Calculated properties

Compound & System & Functional & Remark & Result \\
\hline
bare Cu(111) & reaction Hf(NMe2)4 → Hf(NMe2)3* + NMe2* (Hf(NMe2)4 = tetrakis(dimethylamido)hafnium) at a full inhibitor layer of hexafluoroacetylacetone (enol) (bound by Hhfac → C5HO2F6* + ½ H2; 2.7 per nm²), less one molecule per cell,, 1.48 nm² cell, gas at 10 Pa & transition-state theory on r2SCAN+rVV10 & not checked against measurements; the inhibitors move aside, over an unknown barrier; with estimated vibrations & log10 of the frequency factor for reaction of the adsorbed molecule in s⁻¹ at 250 °C 9.9; log10 of the forward rate constant from the adsorbed state (s⁻¹) at 250 °C -5.4 \\
clean W(110) surface & reaction ethanedithiol → S* + C2H4* + S* + H* + H* (in which further bonds part too; ethanedithiol = 1,2-ethanedithiol), 1.13 nm² cell, gas at 10 Pa & transition-state theory on r2SCAN+rVV10 & this method missed its lab check on sticking probabilities; other bonds change too; the saddle covers only part of the step; the saddle may be that of another motion; with estimated vibrations & log10 of the frequency factor for reaction of the adsorbed molecule in s⁻¹ at 250 °C 13.4; log10 of the forward rate constant from the adsorbed state (s⁻¹) at 250 °C 10.5 \\
amorphous SiO2 with 4.1 OH per nm², carrying the product of O-H* + Mo(C6H6)2 → O-Mo(C6H6)(C6H6·H)* & reaction Mo(C6H6)(C6H6·H)* + H2 → MoH(C6H6)* + C6H6·H2, 1.45 nm² cell, gas at 10 Pa & transition-state theory on r2SCAN+rVV10 & not checked against measurements; a lower path may exist; one patch of a glass that a learned potential made; the precursor's own reaction is doubtful; the saddle covers only part of the step; the slab has a lower form & log10 of the frequency factor for reaction of the adsorbed molecule in s⁻¹ at 250 °C 11.0; log10 of the forward rate constant from the adsorbed state (s⁻¹) at 250 °C 2.3 \\
NH$_{2}$/NH-terminated amorphous Si$_{3}$N$_{4}$ (4.3 NH$_{2}$/nm², 4.3 NH/nm²) & reaction WCl5 → WCl5* (in which the surface's Si-N bond parts), 1.16 nm² cell, gas at 10 Pa & transition-state theory on r2SCAN+rVV10 & this method missed its lab check on sticking probabilities; includes a surface proton's move; its edge-sharing tetrahedra may be unusually reactive; one patch of a glass that a learned potential made; the slab has a lower form; with estimated vibrations & log10 of the frequency factor for reaction of the adsorbed molecule in s⁻¹ at 250 °C 12.9; log10 of the forward rate constant from the adsorbed state (s⁻¹) at 250 °C 1.6 \\
clean Ru(0001) surface & reaction Ru(tmm)(CO)3 → Ru(tmm)(CO)2* + CO* (Ru(tmm)(CO)3 = tricarbonyl(trimethylenemethane)ruthenium) at a full inhibitor layer of trimethylamine (bound by NMe3 → C3H8N* + ½ H2; 3.2 per nm²), 1.57 nm² cell, gas at 10 Pa & transition-state theory on r2SCAN+rVV10 & not checked against measurements; from a constrained structure, not a true saddle; other bonds change too; the inhibitors move aside, over an unknown barrier; the top may be a constrained point on the way into the layer; with estimated vibrations & log10 of the frequency factor for reaction of the adsorbed molecule in s⁻¹ at 250 °C 12.8; log10 of the forward rate constant from the adsorbed state (s⁻¹) at 250 °C 1.3 \\
bare (100) face of TiN & reaction Mo(NtBu)2(NMe2)2 → Mo(NtBu)2(NMe2)* + NMe2* (Mo(NtBu)2(NMe2)2 = bis(tert-butylimido)bis(dimethylamido)molybdenum) at a full inhibitor layer of acetic acid (bound by AcOH → C2H3O2* + ½ H2; 5.6 per nm²), 1.78 nm² cell, gas at 10 Pa & transition-state theory on r2SCAN+rVV10 & not checked against measurements; a higher saddle may lie on the way; a surface atom is drawn up, over an unknown barrier; from a constrained structure, not a true saddle; its electronic state is in doubt; the inhibitors move aside, over an unknown barrier; with estimated vibrations & log10 of the frequency factor for reaction of the adsorbed molecule in s⁻¹ at 250 °C 8.6; log10 of the forward rate constant from the adsorbed state (s⁻¹) at 250 °C -24.9 \\
amorphous HfO$_{2}$ surface bearing 6.7 OH groups per nm² & reaction OH* + BuSH → SBu* + H2O (BuSH = butanethiol), 1.19 nm² cell, gas at 10 Pa & transition-state theory on r2SCAN+rVV10 & this method missed its lab check on sticking probabilities; a lower path may exist; one patch of a glass that a learned potential made; with estimated vibrations & log10 of the frequency factor for reaction of the adsorbed molecule in s⁻¹ at 250 °C 12.7; log10 of the forward rate constant from the adsorbed state (s⁻¹) at 250 °C 8.9 \\
amorphous TiO2 (OH density 4.1 nm⁻²) bearing the surface product of Mo(CO)6 → Mo(CO)5* + CO & reaction Mo(CO)5* + H2 → Mo(CO)4(H2)* + CO, surface cell area 1.46 nm², p = 10 Pa & transition-state theory on r2SCAN+rVV10 & not checked against measurements; one patch of a glass that a learned potential made; the ligand could probably leave far faster unaided & log10 of the frequency factor for reaction of the adsorbed molecule in s⁻¹ at 250 °C 14.1; log10 of the forward rate constant from the adsorbed state (s⁻¹) at 250 °C 2.8 \\
amorphous MoO$_{3}$, OH coverage 4.1 nm⁻² (native MoOx model) & reaction Ru(dmpd)2 → C14H21Ru* + H* (by C-H scission; Ru(dmpd)2 = bis(2,4-dimethylpentadienyl)ruthenium), 1.46 nm² cell, gas at 10 Pa & transition-state theory on r2SCAN+rVV10 & this method missed its lab check on sticking probabilities; a structure isn't fully relaxed; from a constrained structure, not a true saddle; includes a surface proton's move; its electronic state is in doubt; one patch of a glass that a learned potential made; with estimated vibrations & log10 of the frequency factor for reaction of the adsorbed molecule in s⁻¹ at 250 °C 12.6; log10 of the forward rate constant from the adsorbed state (s⁻¹) at 250 °C -5.5 \\
amorphous Al$_{2}$O$_{3}$ surface bearing 7.2 OH groups per nm² & reaction O-[C4H12NSi]* + Ru(EtCp)2 → O-Ru(EtCp)* + [C4H12NSi]EtCp (Ru(EtCp)2 = bis(ethylcyclopentadienyl)ruthenium) at a full inhibitor layer of bis(dimethylamino)dimethylsilane (bound by SiMe2(NMe2)2 + H* → SiC4H12N* + C2H7N; 1.8 per nm²), less one molecule per cell,, 1.11 nm² cell, gas at 10 Pa & transition-state theory on r2SCAN+rVV10 & not checked against measurements; a higher saddle may lie on the way; from a constrained structure, not a true saddle; one patch of a glass that a learned potential made; the slab has a lower form; with estimated vibrations & log10 of the frequency factor for reaction of the adsorbed molecule in s⁻¹ at 250 °C 12.1; log10 of the forward rate constant from the adsorbed state (s⁻¹) at 250 °C -28.0 \\
(0001) surface of wurtzite CoO bearing 5.7 bridging OH groups per square nanometre, representing cobalt native oxide & reaction MoCl5 → MoCl5* (between the inhibitors) at a full inhibitor layer of acetic acid (bound by AcOH + OH* → C2H3O2* + H2O; 5.7 per nm²), less one molecule per cell,, 1.40 nm² cell, gas at 10 Pa & transition-state theory on r2SCAN+rVV10 & not checked against measurements; from a constrained structure, not a true saddle; its electronic state is in doubt; the top may be a constrained point on the way into the layer; with estimated vibrations & log10 of the frequency factor for reaction of the adsorbed molecule in s⁻¹ at 400 °C 13.2; log10 of the forward rate constant from the adsorbed state (s⁻¹) at 400 °C 10.2 \\
amorphous Ta2O5 with 4.7 OH per nm² & reaction MoOF4 → MoOF3* + F*, 1.27 nm² cell, gas at 10 Pa & transition-state theory on r2SCAN+rVV10 & this method missed its lab check on sticking probabilities; includes a surface proton's move; one patch of a glass that a learned potential made; the slab has a lower form; with estimated vibrations & log10 of the frequency factor for reaction of the adsorbed molecule in s⁻¹ at 250 °C 12.2; log10 of the forward rate constant from the adsorbed state (s⁻¹) at 250 °C 7.2 \\